[DFT-PBEsol] monoclinic Cu2LuYTe4 in P2/m, no. 10: E_form = -0.8 eV per atom